Compound; Space group; System; Functional; Remark; Result
GaAl₂N₃; #156; +0.5% biaxial strain in the (0001) plane; PBEsol; -; volume 11 Å³ per atom
Au₄InBi; #146; -4.5% biaxial strain in the (0001) plane, other dimensions held; PET-OMat-S+D3(BJ) (machine-learned potential); -; "energy relative to the unstrained cell 70.27 meV/atom; mean in-plane stress, positive in tension -13.88 GPa"
Sn2CO2; I-4m2; -; GW (G0W0 from PBE); -; calculated band gap 0.8 eV
WHfTe₄; -; isolated sheet, +1% biaxial strain in its plane; PBEsol; -; calculated band gap 0.0 eV
TaNb₂CN₂; #5; -; LDA; -; formation energy -1.2 eV per atom
ScInO₃; #155; -; LDA; doubtful: it includes the strain energy of another functional's geometry; formation energy -2.9 eV per atom
WMo; #65; -; r2SCAN; -; "density of states within about 0.2 eV of the Fermi level 0.481 states/eV per atom; mean Fermi velocity 8.142 10⁵ m/s"
HfMo₃N₄; #164; -; TPSS; -; density of states within about 0.2 eV of the Fermi level 0.368 states/eV per atom